When rammelsbergite (NiAs2) (space group Pnnm) is calculated with SCAN, the DOS near E$_{F}$ (about ±0.2 eV) is 0.379 states/eV per atom.